DFT results

Within r²SCAN, trigonal Ba₃NpHf₂O₉ [P-3m1, #164] is found to have a net magnetization of 0.00 μ_B/atom.

Within r²SCAN, monoclinic Y₂Ag₂NpS₆ [C2/m, #12] is found to have a formation energy of -1.63 eV atom⁻¹.